Computed values

Q: What does harmonic transition-state theory on RPBE//rev-vdW-DF2 give for decomposition of adsorbed CHCHCCHCHC to adsorbed CHCHCCH and adsorbed CHC on the Rh(100) surface?
A: The log10 k_fwd (s⁻¹) at 200 °C is 1.6, the log10 k_fwd (s⁻¹) at 300 °C is 3.6, the log10 k_fwd (s⁻¹) at 400 °C is 5.1 and the log10(k_rev/s⁻¹) at 300 °C, per site at unit coverages is 1.4.

Q: What does harmonic transition-state theory on RPBE//rev-vdW-DF2 give for the reaction CH3CH2CH2* → CH3CH2CH* + H* on Si-terminated ZrSi2(021) (axes c < a < b)?
A: The log10 k_fwd (s⁻¹) at 200 °C is 2.3, the log10 k_fwd (s⁻¹) at 300 °C is 4.2, the log10 k_fwd (s⁻¹) at 400 °C is 5.5 and the log10(k_rev/s⁻¹) at 300 °C, per site at unit coverages is 6.7.

Task: estimate the harmonic transition-state theory on rev-vdW-DF2 result for Ir(acac)(CO)2* → Ir(CH3C(O)CC(CH3)O)(CO)2* + H* on Ir(211) with 4.4 preadsorbed Al atoms per nm² (1.82 nm² cell, acac: acetylacetonate) (remark: this method missed its lab check on clean surfaces' barriers; an adsorbed state may be short-lived; only an estimate, as no saddle converged; may be too fast, as any rise to the separated fragments isn't counted).
Answer: log10 k_fwd (s⁻¹) at 200 °C 10.6, log10 k_fwd (s⁻¹) at 300 °C 10.5 and log10 k_fwd (s⁻¹) at 400 °C 10.4

Q: What does harmonic transition-state theory on rev-vdW-DF2 give for the reaction Ti(N(CH3)2)2Cl2* → Ti(N(CH3)2)Cl2* + N(CH3)2* on Al-terminated Al3Ti(110) precovered with 8.6 Cl per nm² (1.4 nm² cell) (remark: this method missed its lab check on clean surfaces' barriers; the surface itself rearranges; the program warned about an electronic state; may include a further rebuilding of the surface; the layer is metastable; only an estimate, as no saddle converged; may be too fast, as any rise to the separated fragments isn't counted)?
A: The log10 k_fwd (s⁻¹) at 200 °C is -21.3, the log10 k_fwd (s⁻¹) at 300 °C is -14.9, the log10 k_fwd (s⁻¹) at 400 °C is -10.4 and the log10(s_r) at 300 °C, with s_r the reactive sticking coefficient without blocking by the layer is -27.7.